We ran r²SCAN+rVV10 on KFe<sub>4</sub>As<sub>4</sub> (Cmmm, orthorhombic) and found that its calculated band gap E<sub>g</sub> is 0.00 eV.
We ran DFT (r2SCAN) on LaPtIn<sub>4</sub> (Cmcm, orthorhombic) and found that its density is 9.10 g cm⁻³, its energy relative to competing phases is -21 meV atom⁻¹, its cohesive energy E<sub>c</sub> is 3.90 eV per atom and its DOS(E<sub>F</sub>) is 0.31 per eV per atom.